- D019 MoCo3: PBEsol electronic DOS in a window of about ±0.4 eV centered on the Fermi energy 0.910 states/eV per atom, degree of spin polarisation around E_F -2.07 %, maximum local spin moment 0.314 μB
- Mg4Pd3Au (R-3m), neutral Mg vacancy (14-fold site), 32-atom cell: r2SCAN electronic DOS in a window of about ±0.4 eV centered on the Fermi energy 0.334 states/eV per atom